DFT results

crystal & symmetry & case & functional & remark & result \\
\hline
zinc-blende boron monophosphide & #216 & Ca$_\text{B}$ & DD-RSH-CAM & this method missed its lab check on levels & E$_{ZPL}$ (hole capture, initial charge -1) 1.42 eV; E$_{rel}$ (h⁺ capture at q = -1) 0.16 eV; average vibrational quantum for hole capture by a center of charge -1 54 meV; Huang–Rhys factor S (lower bound, hole capture, q = -1) 3.0; classical nonradiative hole-trapping barrier (defect charge -1 before capture) 2.41 eV; peak photon energy emitted if hole capture by the -1 charge state is radiative 1.26 eV \\
glassy InGaZnO$_4$ & - & O atom (neighbours Ga at 1.82 Å (which has 4 O), Ga at 1.89 Å (4 O), In at 2.12 Å (6 O); 2.58 Å from the defect) at interstitial H (charge -1; as H on metal; nearest metals Ga at 1.7 Å, Zn at 1.7 Å, Zn at 2.7 Å, Ga at 3.3 Å and Ga at 3.3 Å) & r2SCAN & not checked against measurements; a learned potential made the glass; usually not the lowest form at this charge; includes a lasting rearrangement of the glass; without the cell's charged background, about 0.2 eV higher per unit of positive charge; with the core hole its sign may differ & initial-state O 1s binding energy relative to the average for oxygen in the defect-free film -0.34 eV; O 1s binding energy shift without final-state effects, relative to the same atom in the absence of the defect -0.43 eV \\
substrate-free ZrO$_2$ film with a thickness of 8 cation layers, cut parallel to the (101) plane of the polar Pca21 crystal & - & 1×2 slab, polar c axis, 1 added F⁻ at the positive face and as many F on O sites at the negative face per 74 Å² cell & LDA on r²SCAN+rVV10 geometries & not checked against measurements; includes the effect of the field from its faces' net charge; the bare film is only metastable & E(modified film + released H$_2$O) − E(bare film + consumed HF), per pair of charges added to the faces -5.008 eV \\
a-Si:H (10% H, H$_{12}$Si$_{108}$ cell) & - & reaction Si-Si + CH3OH → Si-OCH3 + H-Si of one molecule with one Si-Si bond, at one 2.43 Å bond picked for a low product, with the attacked Si bonded to 4 Si, and the leaving Si to 4 Si at angles of 62°, 91° and 119° to the bond & PBE0-D3(BJ) on r²SCAN+rVV10 geometries & a learned potential made the glass & computed E$_g$ (Γ point, unreacted cell without the molecule) 2.23 eV; computed reactant-state energy gap of the cell at the Gamma point (molecule alongside) 2.12 eV; computed zone-centre energy gap of the cell at the product geometry 2.26 eV \\
the aqueous oxidation of the Si-H bond of SiH3-H by H2O2 with F⁻ & - & 3 further explicit waters, etchant at 1 mol/L, its parts already together, multistep oxidation & PBE0-D3(BJ)/SMD//B3LYP-D4 & this method missed its lab check; the change with temperature is unreliable & common logarithm of the transition-state theory (TST) rate per bond per second with 1 molar pre-associated etchant at 80 °C -4.0 \\
rutile-phase TiO$_2$ containing 3 V and 1 Li in place of Ti atoms per 16 formula units & - & most stable of the configurations tested, unstressed P1 structure, axes as in ideal rutile with a ≤ b & PBEsol & not checked against measurements; functionals disagree on whether it's polar; undoped rutile TiO2 comes out much too soft; includes local shifts around the defects & mean polar displacement Δ_Ti along a 0.004 Å; mean Ti polar displacement ⟨u$_b$⟩ 0.010 Å; mean Ti polar displacement ⟨u$_c$⟩ 0.053 Å \\
NH$_2$ on α-cristobalite SiO$_2$(101) with 4.9 Cl/nm² & - & coverage 0.61 per nm², reacted: its N on 1 Si, Cl came loose from the slab, and in the surface 1 Si-Cl bond opened & HSE06-D3//r²SCAN+rVV10 & not checked against measurements; other products may be lower & reactive adsorption energy from the gas (negative if exothermic) -0.72 eV \\
bare In$_{0.5}$Ga$_{0.5}$As(110) surface & - & C atom (bonded to 3 H and C) of intact adsorbed EtSH, at a coverage of 0.69/nm² & r²SCAN ΔSCF on r²SCAN+rVV10 geometries & not checked against measurements; the alloy is an ordered stand-in & C 1s BE shift referenced to C with 3 H and one C as bonded neighbours in ethanethiol vapour -0.69 eV; initial-state part of the C 1s shift (relative to C bonded to 3 H and C in gaseous EtSH) 0.76 eV; final-state (screening) part of the C 1s shift (relative to C bonded to 3 H and C in gaseous EtSH) -1.45 eV \\
zinc blende polymorph of Al$_{0.75}$Sc$_{0.25}$N with an anion-site P fraction of 4.17% & - & no applied stress, one SQS realization with cell contents Al$_{36}$Sc$_{12}$P$_2$N$_{46}$ & r²SCAN+rVV10 & - & crystal volume per cation-sublattice site 23.28 Å³ \\
a-Al$_2$O$_3$/a-InGaZnO$_4$ stack & - & O atom (bonded to 1 S at 1.61 Å and 2 Ga at 1.96 to 2.05 Å; bonded to the added S; 2.5 Å into the amorphous InGaZnO4 from the interface) at an O vacancy with added S (charge +6; 2.3 Å into the amorphous InGaZnO4 from the interface) in a stack & HSE06 & one small model of the interface; includes a wider rearrangement of the stack; an unsure alignment; atoms move off their sites; the passivant doesn't stay bonded at the defect & oxygen partial atomic charge (IAO scheme, ground state) -0.71 e \\
neutral Si–Ge bond hydrolysis in Si(OH)$_2$F–GeH$_3$ (SiGe cluster model) in water & - & microsolvated by 3 additional waters, in pure water, associative channel & PBE0-D3(BJ)/SMD//B3LYP-D4 & this method missed its lab check; the change with temperature is unreliable; ωB97M-V's barriers for Ge and SiGe are far above those from measured etch rates & base-10 logarithm of the per-bond Eyring rate (s⁻¹) in neat water at 80 °C 1.3; base-10 logarithm of the per-bond Eyring rate (s⁻¹) in neat water at 160 °C 1.8 \\
amorphous In-Ga-Zn-O (In:Ga:Zn = 5:1:6) & - & Zn atom (bonded to 5 O; 3.24 Å from the defect) at interstitial H (charge -1; as H on metal; nearest metals In at 1.8 Å, Ga at 2.2 Å, Zn at 2.6 Å, Zn at 2.7 Å and Ga at 2.9 Å) & r2SCAN & not checked against measurements; a learned potential made the glass; usually not the lowest form at this charge; without the cell's charged background, about 0.2 eV higher per unit of positive charge; with the core hole its sign may differ & initial-state Zn 1s binding energy relative to the average for zinc in the defect-free film 0.10 eV; Zn 1s binding energy shift without final-state effects, relative to the same atom in the absence of the defect -0.02 eV \\
Zr(NMe2)4 adsorbed on hydroxylated monoclinic HfO2(001), with 7.6 bridging OH per nm² & - & 0.95 intact molecules per nm² & r²SCAN+rVV10 & not checked against measurements; at best metastable, as a reacted form is lower in r2SCAN+rVV10 & adsorption energy E$_{ads}$ (negative = exothermic) -2.46 eV \\
bare hexagonal La2O3(0001) & - & surface O atom (bonded to 3 La, and to Si of the adsorbate; 0.6 Å above the adsorbate-free surface's top heavy atom) beside intact adsorbed SiMe2(NMe2)2, coverage 0.83 per nm² & r²SCAN ΔSCF on r²SCAN+rVV10 geometries & its lab check passed, but had no case like this; the substrate's O line converged slowly & O 1s CLS in the initial-state approximation, relative to the substrate peak 0.68 eV \\
RuCl4* → RuCl3* + Cl* on Ru(0001) already carrying 9.8 × 10¹⁴ O adatoms/cm² & - & supercell area of 1.02 nm² & rev-vdW-DF2 & this method missed its lab check on clean surfaces' barriers & energy barrier for the surface reaction from the adsorbed initial state 0.43 eV; transition-state level on the energy profile, with the gas-phase reactant as zero -2.17 eV; coverage-induced shift of the transition-state energy from its clean-surface value, both relative to the gas phase 3.74 eV \\
reaction NiCp(NO)* → Ni(Cp)* + NO* on Al-terminated NiAl(100) & - & - & harmonic transition-state theory on RPBE//rev-vdW-DF2 & an adsorbate's ring lies on the surface, and has nearly left its metal; it probably has a faster way to split; no saddle, as the path falls straight to the products & base-10 logarithm of the forward reaction rate constant in s⁻¹ at 200 °C 12.3; base-10 logarithm of the forward reaction rate constant in s⁻¹ at 300 °C 12.3; base-10 logarithm of the forward reaction rate constant in s⁻¹ at 400 °C 12.4 \\